DFT results

* diamond cubic Si, Cr–Zn complex (Cr(i)–Zn(Si)), M_tot = 4 μ_B at q = 0, M_tot = 5 μ_B at q = -1: r²SCAN ΔQ (0/-1) 1.17 amu^½ Å, maximum atomic displacement between charge states 0 and -1 0.07 Å